When Cl on O's site in amorphous In-Ga-Zn oxide (In:Ga:Zn = 1:2:1) is calculated with HSE06 hybrid DFT (remark: a learned potential made the glass; not checked against measurements; the sites that gave a value needn't be typical), the standard deviation over sites of the Fermi level, counted upwards from the conduction band minimum, at which the ion takes two electrons and parts into a neutral O vacancy and a distant ion (charge +1) is 0.39 eV.
We ran DD-PBE0 on F on O's site in amorphous InGaZnO4 of low density (4.75 g/cm³) (remark: a learned potential made the glass; not checked against measurements) and found that its standard deviation over sites of the Fermi level, counted upwards from the conduction band minimum, at which the ion takes two electrons and parts into a neutral O vacancy and a distant ion (charge +1) is 0.26 eV.
When a single Cl-for-O substitution in amorphous-phase In<sub>2</sub>O<sub>3</sub> is calculated with r2SCAN meta-GGA (remark: a learned potential made the glass; not checked against measurements; the sites that gave a value needn't be typical; some of the neutral vacancies are shallow in r2SCAN, and may ionise in a larger cell), the standard deviation over sites of the Fermi level, counted upwards from the conduction band minimum, at which the ion takes two electrons and parts into a neutral O vacancy and a distant ion (charge +1) is 0.11 eV.
We ran DD-PBE0 on Cl_O in amorphous In-Ga oxide (In:Ga = 3:1) (remark: a learned potential made the glass; not checked against measurements; the sites that gave a value needn't be typical; some of the neutral vacancies are shallow in r2SCAN, and may ionise in a larger cell) and found that its standard deviation over sites of the Fermi level, counted upwards from the conduction band minimum, at which the ion takes two electrons and parts into a neutral O vacancy and a distant ion (charge +1) is 0.26 eV.
When F_O in amorphous In-Zn oxide (In:Zn = 1:3) is calculated with r2SCAN meta-GGA (remark: a learned potential made the glass; not checked against measurements; the sites that gave a value needn't be typical; some of the neutral vacancies are shallow in r2SCAN, and may ionise in a larger cell), the standard deviation over sites of the Fermi level, counted upwards from the conduction band minimum, at which the ion takes two electrons and parts into a neutral O vacancy and a distant ion (charge +1) is 0.17 eV.